| compound | case | theory | remark | initial-state O 1s core-level binding energy shift relative to the O average in the defect-free film [eV] | initial-state O 1s core-level shift (CLS) from the same atom's binding energy in the pristine structure [eV] |
|---|---|---|---|---|---|
| a-InGaZnO₄ (cooling rate 270 K/ps) | O atom (bonded to 2 In and 2 Zn; 2.95 Å from the defect) at an O vacancy (charge 0; the missing O was bonded to 2 In and 1 Ga; nearest metals Ga at 1.1 Å, In at 2.0 Å, In at 3.0 Å, Zn at 3.2 Å and In at 3.6 Å) | r2SCAN meta-GGA | not checked against measurements; a learned potential made the glass; includes a lasting rearrangement of the glass; with the core hole its sign may differ | -0.12 | -0.12 |